DFT results

Si: silicon with 2 Pd and 1 H added, in charge state +1, structure 9ab816 by PBEsol => E_rel (start = 0) -0.31 eV